Within DFT-PBEsol, BaSrCaPbSe4 (P2/m) (remark: doubtful) is found to have a conduction-band effective mass of 0.44 m0.

Within DFT-r2SCAN, Mg4Ag2InGaS8 (Amm2) is found to have a conduction-band effective mass of 0.24 m0.

Within DFT (LDA), CsRbI₂Cl₁₂ (R3̄m) (remark: doubtful) is found to have a conduction-band effective mass of 0.39 m0.

Within DFT-PBEsol, Zn₄TeSSe₂ (Pm) is found to have a conduction-band effective mass of 0.11 m0.

K₃H₂F (Immm) was studied in r2SCAN+rVV10, where its conduction-band effective mass equals 0.69 m0.

Within r2SCAN+D3(BJ), a two-dimensional crystal of ZrSn₂S₄Se₂ (C2/m) (1 layer thick) is found to have a conduction-band effective mass of 0.65 m0.

BeZn3Te3S (R3m) was studied in DFT-r2SCAN, where its conduction-band effective mass equals 0.26 m0.

In₄AlP₃As₂ (Imm2) was studied in DFT-r2SCAN, where its conduction-band effective mass equals 0.08 m0.

the thallium indium zirconium bromide TlInZrBr₆ (R3) was studied in TASK, where its conduction-band effective mass equals 1.86 m0.

Within DFT (LDA), a two-dimensional crystal of HfTeSe₄ (C2/m) (2L) (remark: doubtful) is found to have a conduction-band effective mass of 0.14 m0.

Within AM05, the sodium silver chloride Na₂AgCl₃ (I4/mmm) is found to have a conduction-band effective mass of 0.37 m0.

Within DFT-HSE06, Sr₆Se₂TeS₃ (Cm) (remark: doubtful) is found to have a conduction-band effective mass of 0.39 m0.

Within DFT-r2SCAN, the strontium bismuth oxide SrBi₂O₆ (P3̄1m) is found to have a conduction-band effective mass of 0.41 m0.

A two-dimensional crystal of tin sulfide SnS₂ (R3̄m) (1 layer thick) was studied in r2SCAN+rVV10, where its conduction-band effective mass equals 0.37 m0.

Within HISS, HfPt2O6 (P-31m) is found to have a conduction-band effective mass of 0.73 m0.

Within DFT-PBEsol, the lead mercury fluoride Pb₂HgF₆ (Immm) is found to have a conduction-band effective mass of 1.08 m0.

A sheet of Mo3S2Se4 (Cm) (2 layers) was studied in rVV10, where its conduction-band effective mass equals 0.56 m0.

SnSi₃Ge₄C₈ (Fmm2) was studied in DFT-r2SCAN, where its conduction-band effective mass equals 0.37 m0.

the niobium vanadium oxide NbV₃O₁₀ (P1) was studied in LAK (remark: doubtful), where its conduction-band effective mass equals 2.11 m0.

Within DFT-r2SCAN, the indium gallium aluminum phosphide In₃GaAl₂P₆ (C222) (remark: doubtful) is found to have a conduction-band effective mass of 0.19 m0.

Within DFT-PBEsol, SnSiO₄ (F4̄3m) is found to have a conduction-band effective mass of 0.48 m0.

Na₂TiTeO₆ (R3̄) was studied in DFT-r2SCAN, where its conduction-band effective mass equals 0.60 m0.

CsLi2BiBr6 (R-3) was studied in DFT (LDA), where its conduction-band effective mass equals 0.72 m0.

Within rev-vdW-DF2, W4S3Te5 (Cm) is found to have a conduction-band effective mass of 0.47 m0.